Computed values

## L21 Ni₂ZrAl
RPBE + Boltzmann transport with electron-phonon scattering results
remark: the same calculation in r2SCAN missed its lab check; the lattice has imaginary phonons at 295 K in one or more functionals
phonon-limited resistivity at 295 K: 59.2 μΩ cm
electron mean free path at 295 K, as ρλ over the phonon-limited resistivity: 1.64 nm